PBE gives the BeNi$_{3}$Al$_{2}$ (010) surface in Cmmm (18.0 Å thick) an E$_{vac}$ − E$_{F}$ of 4.63 eV.

r²SCAN+D3(BJ)-ATM predicts that a sheet of ZnIn2S4 in P63mc (1 layer) (remark: doubtful) has an E$_{vac}$ − E$_{F}$ of 6.64 eV.

r²SCAN+rVV10 predicts that the BaFe$_{2}$S$_{4}$ (100) surface in I4/m (10.9 Å thick) (remark: doubtful) has an E$_{vac}$ − E$_{F}$ of 4.56 eV.

PBEsol predicts that the ordered RuP$_{0.5}$As$_{0.5}$ (100) surface in Pmn2$_{1}$ (8.0 Å thick) has an E$_{vac}$ − E$_{F}$ of 4.85 eV.

r2SCAN predicts that the ordered W$_{0.25}$Mo$_{0.75}$ (010) surface in Immm (6.7 Å thick) has an E$_{vac}$ − E$_{F}$ of 4.75 eV.

As measured, In (phase not stated) has a work function of 4.12 eV (polycrystal or average over low-index faces). PBEsol predicts that the indium metal (10-10) surface in P6$_{3}$/mmc (11.6 Å thick) has an E$_{vac}$ − E$_{F}$ of 3.89 eV.

rev-vdW-DF2 gives a two-dimensional (2D) nanosheet of Hf$_{3}$S$_{2}$Se$_{2}$Te$_{2}$ in C2/m (2-layer slab) an E$_{vac}$ − E$_{F}$ of 5.11 eV.

HSE06 predicts that the niobium monoarsenide (100) surface in I4$_{1}$md (6.9 Å thick) has an E$_{vac}$ − E$_{F}$ of 4.74 eV.